First-principles data

r2SCAN+rVV10 run on TmAgTe₂ (thulium silver telluride) (P4̄2₁m), T/K = 300 finished: phonon thermal conductivity = 1.3 W m-1 K-1, isotopically pure lattice thermal conductivity = 1.3 W m-1 K-1, lattice contribution to the thermal conductivity with 100 nm grains = 0.89 W m-1 K-1, lattice heat diffusivity = 0.89 mm²/s, isochoric volumetric heat capacity = 1.43 MJ/(m³ K), heat-capacity-weighted anharmonic phonon linewidth as a percentage of frequency = 4.7
r²SCAN run on O1 Se2 V1 Y1 (C2/m), T/K = 600 finished: phonon thermal conductivity = 1.7 W m-1 K-1, isotopically pure lattice thermal conductivity = 1.7 W m-1 K-1, lattice contribution to the thermal conductivity with 100 nm grains = 1.5 W m-1 K-1, lattice heat diffusivity = 0.75 mm²/s, isochoric volumetric heat capacity = 2.24 MJ/(m³ K), heat-capacity-weighted anharmonic phonon linewidth as a percentage of frequency = 4.7
r²SCAN run on CaTi2SnO6 (Amm2), at 300 K finished: κ_L,a = 6.8 W m-1 K-1, κ_ph ∥ b = 5.5 W m-1 K-1, κ_L,c = 3.4 W m-1 K-1
r2SCAN+rVV10 run on Rb₃NaTh₂S₆ (rubidium sodium thorium sulfide) (C2/m), T/K = 300 finished: κ_L,a = 1.7 W m-1 K-1, κ_ph ∥ b = 1.5 W m-1 K-1, κ_L,c = 1.7 W m-1 K-1
r2SCAN+rVV10 run on BaSrMnSe₃ (barium strontium manganese selenide) (Pnma), T/K = 600 finished: phonon thermal conductivity = 0.80 W m-1 K-1, isotopically pure lattice thermal conductivity = 0.81 W m-1 K-1, lattice contribution to the thermal conductivity with 100 nm grains = 0.73 W m-1 K-1, lattice heat diffusivity = 0.55 mm²/s, isochoric volumetric heat capacity = 1.45 MJ/(m³ K), heat-capacity-weighted anharmonic phonon linewidth as a percentage of frequency = 3.9
r²SCAN run on MgSnO₃ (magnesium metastannate) (R3c), T/K = 300 finished: phonon thermal conductivity = 18 W m-1 K-1, isotopically pure lattice thermal conductivity = 18 W m-1 K-1, lattice contribution to the thermal conductivity with 100 nm grains = 8.9 W m-1 K-1, lattice heat diffusivity = 6.5 mm²/s, isochoric volumetric heat capacity = 2.77 MJ/(m³ K), heat-capacity-weighted anharmonic phonon linewidth as a percentage of frequency = 1.0 [observed: MgSnO3 (phase not stated): thermal conductivity = 0.0761 W/(cm K), or 7.61 W/(m K) (317.3 K, bulk density 5.18 g/cm3, water absorption 0.26%)]
r2SCAN+U run on As1 Cr1 O6 Sn1 (P4₂nm), T/K = 300 finished: phonon thermal conductivity = 27 W m-1 K-1, isotopically pure lattice thermal conductivity = 28 W m-1 K-1, lattice contribution to the thermal conductivity with 100 nm grains = 13 W m-1 K-1, lattice heat diffusivity = 9.8 mm²/s, isochoric volumetric heat capacity = 2.81 MJ/(m³ K), heat-capacity-weighted anharmonic phonon linewidth as a percentage of frequency = 0.74
r²SCAN run on I1 La1 Ni1 O6 (P312), T/K = 600 finished: κ_L,a = 3.2 W m-1 K-1, κ_ph ∥ b = 3.2 W m-1 K-1, κ_L,c = 3.1 W m-1 K-1
r²SCAN run on KNb₃O₈ (potassium triniobate) (Cmcm), T/K = 600 finished: phonon thermal conductivity = 1.7 W m-1 K-1, isotopically pure lattice thermal conductivity = 1.7 W m-1 K-1, lattice contribution to the thermal conductivity with 100 nm grains = 1.6 W m-1 K-1, lattice heat diffusivity = 0.69 mm²/s, isochoric volumetric heat capacity = 2.52 MJ/(m³ K), heat-capacity-weighted anharmonic phonon linewidth as a percentage of frequency = 6.5
r2SCAN+U run on Hf4 Mn1 O24 P6 (R3̄), T/K = 300 finished: phonon thermal conductivity = 1.4 W m-1 K-1, isotopically pure lattice thermal conductivity = 1.4 W m-1 K-1, lattice contribution to the thermal conductivity with 100 nm grains = 1.2 W m-1 K-1, lattice heat diffusivity = 0.71 mm²/s, isochoric volumetric heat capacity = 1.94 MJ/(m³ K), heat-capacity-weighted anharmonic phonon linewidth as a percentage of frequency = 4.2
r2SCAN+rVV10 run on Ga5As3Se3 (Pmm2), at 300 K finished: phonon thermal conductivity = 9.9 W m-1 K-1, isotopically pure lattice thermal conductivity = 10 W m-1 K-1, lattice contribution to the thermal conductivity with 100 nm grains = 5.4 W m-1 K-1, lattice heat diffusivity = 6.0 mm²/s, isochoric volumetric heat capacity = 1.64 MJ/(m³ K), heat-capacity-weighted anharmonic phonon linewidth as a percentage of frequency = 0.72
r²SCAN run on Nd2SiO4Se (Pbcm), at 600 K finished: κ_L,a = 1.3 W m-1 K-1, κ_ph ∥ b = 1.8 W m-1 K-1, κ_L,c = 1.3 W m-1 K-1
r²SCAN run on K₃Tl₃SnO₈ (potassium thallium tin oxide) (R3̄m), T/K = 300 finished: κ_L,a = 3.8 W m-1 K-1, κ_ph ∥ b = 3.8 W m-1 K-1, κ_L,c = 2.0 W m-1 K-1
r²SCAN run on dolomite-type MgSn(BO₃)₂, T/K = 300 finished: phonon thermal conductivity = 16 W m-1 K-1, isotopically pure lattice thermal conductivity = 17 W m-1 K-1, lattice contribution to the thermal conductivity with 100 nm grains = 9.2 W m-1 K-1, lattice heat diffusivity = 6.0 mm²/s, isochoric volumetric heat capacity = 2.64 MJ/(m³ K), heat-capacity-weighted anharmonic phonon linewidth as a percentage of frequency = 0.78
r2SCAN+U run on In₂GaVO₆ (indium gallium vanadium oxide) (R3), T/K = 300 finished: κ_L,a = 6.7 W m-1 K-1, κ_ph ∥ b = 6.7 W m-1 K-1, κ_L,c = 7.5 W m-1 K-1
r²SCAN run on Cr1 K1 P2 S7 (C2), T/K = 300 finished: phonon thermal conductivity = 0.74 W m-1 K-1, isotopically pure lattice thermal conductivity = 0.74 W m-1 K-1, lattice contribution to the thermal conductivity with 100 nm grains = 0.70 W m-1 K-1, lattice heat diffusivity = 0.50 mm²/s, isochoric volumetric heat capacity = 1.47 MJ/(m³ K), heat-capacity-weighted anharmonic phonon linewidth as a percentage of frequency = 4.2